First-principles data

## ZnRh1.5V0.5O4 [Fd-3m], chemically disordered alloy
r2SCAN+U results
mean absolute spin magnetic moment within V atomic spheres: 1.54 μB

## Mn0.25Cd0.75Se [P63mc], chemically disordered alloy
r2SCAN+rVV10 results
mean absolute spin magnetic moment within Mn atomic spheres: 4.28 μB